Calculations on TiMoN<sub>2</sub> in Pmm2 with OFR2 yield a net moment of 0.00 μB/atom.
With r2SCAN, we obtain for Ca<sub>2</sub>Co<sub>17</sub> in R-3m a net moment of 1.59 μB/atom.
With OFR2, we obtain for MnCo3Ga4 in Im-3m (remark: the magnetic order is undecided) a net moment of 0.07 μB/atom.
With HSE06+D3, we obtain for silicon(IV) selenide (SiSe<sub>2</sub>) in Ibam a net moment of 0.00 μB/atom.
With r2SCAN+rVV10, we obtain for Ag<sub>9</sub>Te<sub>4</sub> in I4<sub>1</sub>22 a net moment of 0.00 μB/atom.
Calculations on YB3C3 in Pm-3n with r2SCAN yield a net moment of 0.00 μB/atom.
Calculations on Mg<sub>3</sub>Te<sub>4</sub> in R-3m with r2SCAN+rVV10 yield a net moment of 0.00 μB/atom.
Calculations on MgHfO3 in R3c with HSE06 yield a net moment of 0.00 μB/atom.
Calculations on CoMnO<sub>2</sub> in R-3m with r2SCAN+U yield a net moment of 0.00 μB/atom.
Calculations on LiIn<sub>7</sub>V<sub>7</sub>O<sub>28</sub>(ClO<sub>4</sub>) in P1 with r2SCANh yield a net moment of 0.00 μB/atom.
Calculations on K<sub>2</sub>Sr<sub>4</sub>Ti<sub>5</sub>O<sub>14</sub>Cl<sub>2</sub> in Fmm2 with r2SCAN+rVV10 yield a net moment of 0.00 μB/atom.
With r2SCAN, we obtain for Ba2TiO4 in P21/c a net moment of 0.00 μB/atom.
Calculations on Y<sub>2</sub>PtSi<sub>6</sub> in Cmce with r2SCAN yield a net moment of 0.00 μB/atom.
Calculations on BeGaAlO<sub>4</sub> in Pnma with PBEsol yield a net moment of 0.00 μB/atom.
Calculations on cubic scandium(III) nitride with r2SCAN yield a net moment of 0.00 μB/atom.
Calculations on Co<sub>2</sub>FeSi in Fm-3m with r2SCAN yield a net moment of 1.50 μB/atom. Measurements on Co2FeSi (Fm-3m) find a saturation moment per atom of 1.5 μB (L2_1, 5 K, bulk, prepared at 1000 C).